A surface O atom (bonded to H and Sn, and to Ga of the adsorbate; 0.1 Å above the adsorbate-free surface's top heavy atom; one of 2 alike) beside the adsorbed product of the step O-H* + O-GaEt2* → (O)2GaEt* + C2H6 (earlier: GaEt3 binds at O-H and loses Et as C2H6) on hydroxylated rutile SnO$_2$(110) with 4.7 terminal and 4.7 bridging OH per nm² (adsorbed at a surface density of 0.78 × 10¹⁴ per cm²) was studied in r2SCAN ΔSCF on r2SCAN+rVV10 geometries (remark: its lab check passed, but had no case like this; the product may have lower forms), where its binding energy E$_b$ of the oxygen 1s level with respect to the vacuum level of the surface without adsorbates (calibrated to one measured line) equals 537.38 eV, its O 1s relative binding energy (substrate line set to zero) equals 1.38 eV, its initial-state contribution to the substrate-referenced oxygen 1s binding-energy shift equals 0.37 eV and its O 1s core-level shift from the substrate line (final-state part only) equals 1.01 eV.

Carbon-site oxygen paired with carbon-site sulfur (OC–SC) in 4H-SiC (space group P6$_3$mc) (4H polytype, charge +1, spin 1/2, on the hexagonal site of C and the hexagonal site of C, about C1 symmetry, nucleus: Si with 1 O at 1.87 Å, 2 C at 1.88 to 1.89 Å, 1 Si at 2.39 Å and 1 S at 2.48 Å, 3.1 Å from the atom with the most spin) was studied in r2SCAN on HSE06 geometries (remark: probably depends on the cell's size; sensitive to the k-mesh), where its Voronoi spin population of the atom equals 0.051 electrons.

A magnesium-vacancy complex (MgC–VC) in cubic diamond (C) (charge +1, spin 3/2, about C2h symmetry, nucleus: C with 4 C at 1.53 to 1.56 Å, 4.46 Å from the atom with the most spin, mean of 4 alike) was studied in HSE06 (remark: a state with opposed spins is lower; the ground state is unsure), where its isotropic ¹³C hyperfine coupling constant equals 5.06 MHz, its axial component b of the carbon-13 hyperfine tensor (A∥ = a + 2b) equals 0.79 MHz, its Voronoi spin population of the atom equals 0.017 electrons, its N$_s$↑ − N$_s$↓ in the atom's PAW sphere equals 0.002 electrons and its spin-up minus spin-down p occupation in the atom's PAW sphere equals 0.011 electrons.

Within r2SCAN on HSE06 geometries, oxygen-site nitrogen paired with an aluminum-site vacancy (NO–VAl) in θ-Al$_2$O$_3$ (space group C2/m) (charge 0, spin 1, on the Al site with 4 O at a mean 1.77 Å and the O site with 3 Al at a mean 1.83 Å, about Cs symmetry, nucleus: O with 4 Al at 1.79 to 2.02 Å, 3.2 Å from the atom with the most spin) (remark: in a test radical the isotropic part was over 25% off the all-electron value) is found to have an isotropic hyperfine interaction with the oxygen-17 nucleus of -6.77 MHz and an anisotropic ¹⁷O hyperfine coupling constant b (A∥ = a + 2b) of -1.19 MHz.

Oxygen-site chlorine paired with zirconium-site magnesium (ClO–MgZr) in monoclinic ZrO$_2$ (space group P2$_1$/c) (charge 0, spin 1/2, on the O site with 3 Zr at a mean 2.09 Å, about C1 symmetry, nucleus: Mg with 5 O at 1.95 to 2.45 Å and 1 Cl at 2.34 Å, part of the defect, 2.33 Å from the atom with the most spin) was studied in PBEsol on HSE06 geometries (remark: this charge is never the stable one), where its ²⁵Mg quadrupolar coupling constant C$_Q$ equals -7.01 MHz and its Voronoi spin population of the atom equals -0.001 electrons.

Within HSE06, S on O's site next to Ta on Hf's site in monoclinic HfO2 (space group P21/c) (in its lowest form at each charge) (remark: the supercell may bias an open shell's anisotropy; not checked against measurements) is found to have a lowest principal value of the defect elastic dipole, q = -1, Fermi energy at the valence-band maximum (expansion positive) of -2.4 eV, a middle of the three eigenvalues of the elastic dipole P, charge state q = -1, Fermi level pinned at the VBM, P > 0 for expansion of 8.2 eV and a largest principal value of the elastic dipole tensor in charge state -1 with the Fermi level at the VBM (positive for lattice expansion) of 20.9 eV.

An O atom (bonded to 2 In and 1 Ga; to 2 In and 2 Ga without the defect; 3.11 Å from the defect) at interstitial H (charge +1; as a hydroxyl; nearest metals Ga at 2.6 Å, Zn at 2.6 Å, In at 2.7 Å, In at 2.7 Å and In at 2.7 Å) in amorphous 2:3:1 indium-gallium-zinc oxide was studied in r2SCAN (remark: not checked against measurements; a learned potential made the glass; the structure isn't a minimum in HSE06; includes a lasting rearrangement of the glass; without the cell's charged background, about 0.2 eV higher per unit of positive charge; with the core hole its sign may differ), where its O 1s binding energy shift without final-state effects, relative to the O average in the defect-free film equals -0.01 eV and its initial-state contribution to the O 1s binding energy shift, referenced to the same atom with no defect present equals -0.61 eV.

Sc–N bond cleavage in ScF$_2$(H$_2$O)-NHSc(OH)$_2$(H$_2$O) (a cluster model of ScN) by HF together with H$_3$O⁺ in aqueous solution (3 more waters included explicitly, 1 mol dm⁻³ etchant with its components already associated, metal first takes up the new ligand) was studied in ωB97M-V/SMD//B3LYP-D4 (remark: this method missed its lab check; the change with temperature is unreliable; the metal has fewer neighbors than in many solids, so may react far more easily than its film; the metal may hold too few waters; ωB97M-V's barriers on metals are below measured ones; forms with a further bridge, which can be much lower, were left out), where its overall free-energy barrier ΔG‡ (80 °C, largest climb from the reactants or any earlier minimum) equals 59.7 kJ mol⁻¹ and its log₁₀(k$_{TST}$/s⁻¹) per bond (80 °C, [preassociated etchant] = 1 M) equals 4.0.

WC (space group P$\bar{6}$m2) (WC-type crystal, [0001] compressive loading, cell otherwise free to relax) was studied in r2SCAN, where its compressive true stress σ$_{true}$ at 12% compressive strain equals 150.7 GPa, its compressive true stress σ$_{true}$ at 14% compressive strain equals 183.1 GPa, its compressive true stress σ$_{true}$ at 16% compressive strain equals 215.1 GPa, its compressive true stress σ$_{true}$ at 18% compressive strain equals 237.3 GPa, its compressive true stress σ$_{true}$ at 19% compressive strain equals 234.0 GPa and its compressive true stress σ$_{true}$ at 20% compressive strain equals 226.8 GPa.

Silicon-site niobium (NbSi) in Mo$_3$Si (space group Pm$\bar{3}$n) (chemical potentials bounded by the elemental phases or spontaneous vacancy formation, competing compounds not considered) was studied in PBEsol on r2SCAN geometries (remark: not checked against measurements), where its Nb impurity formation energy in the Mo-rich limit, referenced to bulk Nb equals 0.95 eV and its Nb impurity formation energy in the Si-rich limit, referenced to bulk Nb equals 2.43 eV.

an O vacancy with added NH near the a-La$_2$O$_3$/a-SiO$_2$ interface (at a depth of 0.5 Å in amorphous La$_2$O$_3$ from interface 1) was studied in r2SCAN (remark: one site in one model; one charge is only metastable; the glass itself may hold the carrier; the passivant doesn't stay bonded at the defect; a lower electronic state wasn't relaxed; includes a wider rearrangement of the stack; involves a charge at which the stack's own anions bond to each other; an unsure charge correction; its depth differs with its charge; the same calculation in HSE06 missed its lab check), where its (+6/+5) charge transition level above the VBM of amorphous La$_2$O$_3$ equals -0.31 eV.

Within r2SCAN+rVV10, wurtzite ZnO with In on 12.5% of the cation sites and compensating vacancies on 6.25% of the cation sites (stress-free, one quasi-random Zn39In6O48 cell, lowest unconstrained path found for polarization reversal in 48 formula units) is found to have a volume per cation at the transition state of 23.75 Å³, an axial ratio c/a of the saddle-point configuration of 1.458 and a theoretical band gap (at the transition state) of 1.14 eV.

Within PBEsol, the band of the C-C stretch of CH bonded to two C and Mg (the lower in wavenumber of 2 such; one mode per cell) at the reacting site after the step O-SiMe3* + MgCp2 → O-Mg(C5H5)* + Si(C5H5)Me3 (earlier: SiMe3(NMe2) binds at O-H and loses NMe2 as HNMe2) on hydroxylated (101) face of α-cristobalite SiO$_2$ with 4.9 OH nm⁻² present as single silanols (slab model with a cell area of 1.6 nm²) (remark: the product may have lower forms) is found to have an average interatomic distance in the bonds that stretch of 1.422 Å.

Within ωB97M-V/SMD//B3LYP-D4, the aqueous-phase reaction Si(SiH$_3$)(SnH$_3$)(OH)-SiH$_3$ + HF$_2$⁻ (Si–Si cleavage, SiGeSn cluster model) (extra explicit waters: 3, etchant: 1 M, mechanism: associative) (remark: this method missed its lab check; the change with temperature is unreliable) is found to have an overall free-energy barrier ΔG‡ (80 °C, largest climb from the reactants or any earlier minimum) of 81.6 kJ mol⁻¹ and a log10(k$_{Eyring}$/s⁻¹) per bond at 80 °C with 1 mol/L etchant of 0.8.

Within HSE06 (relaxed in HSE06) + transition-state theory with r2SCAN prefactors, molecular N$_2$ at an interstitial site in a-In-Zn-O (In:Zn atomic ratio 1:1) (sites beside voids, averaged) (remark: a learned potential made the glass; not checked against measurements; a lower hop is often missed; one hop doesn't show how mobile it is) is found to have a log10 rate of the lowest-barrier N$_2$ diffusion hop, in s⁻¹, charge state 0, T = 100 °C of -8.6, a log10 rate of the lowest-barrier N$_2$ diffusion hop, in s⁻¹, charge state 0, T = 250 °C of -2.4 and a log10 rate of the lowest-barrier N$_2$ diffusion hop, in s⁻¹, charge state 0, T = 400 °C of 1.0.

Within PBEsol on rescaled r2SCAN geometries, a freestanding 1.11 nm thick membrane with (001) surface orientation, made of NiSi (space group Pnma) (16 atomic planes, both surfaces ending in Si 0.59 Å above the adjacent Ni plane as cut, ordered Cl overlayer adsorbed on the upper surface at a coverage of 5.9 atoms nm⁻²) (remark: not checked against measurements) is found to have an E$_{ads}$ per Cl atom (vs. ½ Cl$_2$, negative = exothermic, ZPE excluded) of -2.26 eV.

Within PBEsol ΔSCF on r2SCAN geometries, titanium-site gold (AuTi) in rutile (TiO$_2$) (charge +1, atom: O with 2 Ti at 1.98 to 2.00 Å and 1 Au at 1.99 Å, 2.0 Å from the defect) (remark: such values missed their lab check; less sure, as charge may have moved towards the hole) is found to have an O 1s core-level shift relative to the perfect crystal of 0.40 eV.

Within ωB97M-V/C-PCM//B3LYP-D4, the aqueous cleavage of the Si-B bond of SiF3-BH3⁻ (a cluster model of boron-doped silicon) by HF (3 further explicit waters, etchant at 1 mol/L, associative path) (remark: this method missed its lab check; in ωB97M-V/SMD it lies below a neighboring minimum, so is no barrier from that side) is found to have a G(TS1) − G(separated reactants) for Si–F bond formation with H transfer at 25 °C of 85.3 kJ mol⁻¹.

The reaction Al(N2H4)2* + 3 F* → Al vacancy + AlF3(N2H4)2(g) at a top Al atom (originally bonded to 5 F) on fivefold-coordinated site on the α-AlF$_3$ (01$\bar{1}$2) surface (in-plane supercell area: 1.92 nm2) was studied in RPBE//r2SCAN+rVV10 (remark: not checked against measurements; a state may be metastable), where its ΔE$_{des}$ of the etch product equals 1.99 eV.

Al(CH$_3$CH(CH$_2$)CH$_3$)3Cl adsorbed on the Al-terminated Ni$_2$Al$_3$(10$\bar{1}$1) surface was studied in RPBE//rev-vdW-DF2 (remark: the same calculation in rev-vdW-DF2 missed its lab check), where its formation energy taking Al(s), CH$_4$(g), HCl(g) and H$_2$(g) as the reference states equals 8.10 eV.

An O atom (bonded to 1 Ga and 2 Zn; 2.97 Å from the defect) at an O vacancy (charge 0; the missing O was bonded to 1 Ga and 3 Zn; nearest metals Zn at 1.6 Å, Ga at 1.7 Å, Zn at 2.3 Å, Zn at 2.5 Å and In at 3.2 Å) in amorphous In-Ga-Zn oxide (In:Ga:Zn = 3:2:1) was studied in r2SCAN (remark: not checked against measurements; a learned potential made the glass; with the core hole its sign may differ), where its O 1s binding energy shift without final-state effects, relative to the O average in the defect-free film equals 0.05 eV and its initial-state contribution to the O 1s binding energy shift, referenced to the same atom with no defect present equals 0.32 eV.

A boron interstitial defect ($\mathrm{B_{i}}$) in IrO$_2$ (space group P4$_2$/mnm) (minimum-energy position, 4 O around B, α-B (rhombohedral) as the B source) was studied in r2SCAN (remark: not checked against measurements), where its solution energy without ZPE correction equals -0.57 eV.

the reaction TaCp(CO)4* → TaCp(CO)3* + CO* on N-terminated ε-TaN(10-11) was studied in harmonic transition-state theory on optB88-vdW//rev-vdW-DF2 (remark: the same calculation in rev-vdW-DF2 missed its lab check on barriers), where its log10 of the forward rate constant in s⁻¹ at 200 °C equals 8.8, its log10 of the forward rate constant in s⁻¹ at 300 °C equals 9.8, its log10 of the forward rate constant in s⁻¹ at 400 °C equals 10.4, its log10 of the backward rate constant in site⁻¹ s⁻¹ at 300 °C and unit coverages equals -7.1 and its log10 of the reaction probability per gas-surface collision at 300 °C equals 0.0.

Gallium on the antimony site paired with gallium on the antimony site (GaSb–GaSb) in GaSb (lowest-energy structure taken separately for each charge) was studied in HSE06 (remark: not checked against measurements), where its relaxation volume ΔV$_{rel}$ of the -2 charge state, Fermi energy at the valence band edge equals -11.0 Å³, its Ω$_{rel}$ for q = -2 with E$_F$ at the conduction-band minimum equals -60.0 Å³, its (dE_f/dε_∥)_min over orientations, (001) biaxial strain, tension positive, q = -2, E$_F$ = E$_{VBM}$ equals 20 meV/%, its (dE_f/dε_∥)_max over orientations, (001) biaxial strain, tension positive, q = -2, E$_F$ = E$_{VBM}$ equals 87 meV/%, its minimum ∂E$_{form}$/∂ε over orientations, uniaxial tension along [110] with lateral relaxation, charge state -2, Fermi level at E$_v$ equals -4 meV/% and its formation energy change per unit tensile strain under [110] uniaxial stress, highest value over orientations, q = -2, E$_F$ at the valence band maximum equals 88 meV/%.